Calculated properties

compound & symmetry & theory & GH [GPa] & Hill Young's modulus EH [GPa] & elastic stiffness constant C11 [GPa] & elastic stiffness constant C12 [GPa] & elastic stiffness constant C13 [GPa] & elastic stiffness constant C33 [GPa] \\
\hline
hexagonal Co₆TaW & P6̄m2 & SevenNet-l3i5 (machine-learned potential) & 76.24 & 210.3 & 402.7 & 249.5 & 212.4 & 453.5 \\